r²SCAN gives TiCr₅Al₂ (P4̄m2) (in the unit cell of TiCr₅Ga₂) an avg. NN distance at the Al site (12 neighbors) of 2.588 Å.